Calculations on ordered GeTe0.5Se0.5 (space group R3m) with r²SCAN+rVV10 yield a net spin moment of 0.00 Bohr magnetons per atom.
With DFT-HSE06, we obtain for FrCuF3 (space group C2/c) a net spin moment of 0.20 Bohr magnetons per atom.
With DFT-PBEsol, we obtain for ordered Rb0.5Na0.5BaCl3 (space group Fm-3m) a net spin moment of 0.00 Bohr magnetons per atom.
With DFT-r2SCAN, we obtain for CuMnCrO4 (space group Imma) a net spin moment of 0.00 Bohr magnetons per atom.
Calculations on BeSiSe3 (space group I-42d) with r²SCAN+rVV10 yield a net spin moment of 0.00 Bohr magnetons per atom.
With r²SCAN+D4, we obtain for AsHF6 (space group P1) a net spin moment of 0.00 Bohr magnetons per atom.
Calculations on Rb3Cu2Ge2Cl13 (space group Pmm2) with r²SCAN+rVV10 yield a net spin moment of 0.00 Bohr magnetons per atom.
With DFT-r2SCAN, we obtain for Li2Al3O5 (space group P-3m1) a net spin moment of 0.00 Bohr magnetons per atom.
With DFT-r2SCAN, we obtain for VFe2B2 (space group Pmm2) (remark: the magnetic order is undecided) a net spin moment of 0.00 Bohr magnetons per atom.
With DFT-r2SCAN, we obtain for Ta2Be17 (space group R-3m) a net spin moment of 0.00 Bohr magnetons per atom.
Calculations on Ti3N (space group P6322) with DFT-r2SCAN yield a net spin moment of 0.00 Bohr magnetons per atom.
With DFT-r2SCAN, we obtain for Li3(BF4)F2 (space group P-3m1) a net spin moment of 0.00 Bohr magnetons per atom.
Calculations on Sr2NiH4 (space group P213) with DFT-r2SCAN yield a net spin moment of 0.00 Bohr magnetons per atom.
Calculations on Rb2LiAlF6 (space group P-3m1) with DFT-HSE06 yield a net spin moment of 0.00 Bohr magnetons per atom.
Calculations on Cs2SnS2 (space group C2/m) with DFT-r2SCAN yield a net spin moment of 0.00 Bohr magnetons per atom.
Calculations on ThCo2B2 (space group Fddd) with DFT-r2SCAN yield a net spin moment of 0.00 Bohr magnetons per atom.